gaseous Ir(iPr-amd)(CO), name: carbonyl(N,N'-diisopropylacetamidinato)iridium | ωB97X-D3(BJ) | Hirshfeld charge on the Ir atom 0.06 e | Hirshfeld charge on the N,N'-diisopropylacetamidinato ligand 0.05 e | Hirshfeld charge on the carbonyl ligand -0.11 e
clean W(110), Cl atom (bonded to 3 W of the surface) of the adsorbed product of the step SiH2Cl2 → SiH2Cl* + Cl*, coverage = 0.88/nm2 | RPBE ΔSCF on r2SCAN+rVV10 geometries (remark: its lab check passed, but had no case like this; the product may have lower forms) | core-level Cl 2p3/2 binding energy (from the Fermi level, calibrated to one measured line) 199.66 eV